Simulation summary

Q: What does PBE give for orthorhombic BaGeO3?
A: The volume is 17.7 Å³/atom.

Task: estimate the r2SCAN+rVV10 result for KGaGe2S6 (P1).
Answer: volume 23.5 Å³/atom

Task: estimate the r2SCAN result for Th3Be2Ge2C (R-3m).
Answer: volume 19.5 Å³/atom

Task: estimate the r2SCAN result for CrNiP (Pnma).
Answer: volume 11.8 Å³/atom